Computed values

Calculations on hexagonal manganese iron arsenide MnFeAs (space group No. 189) ((0001) plane strained biaxially by +2%) with LAK yield a net moment of 1.6 μB per atom.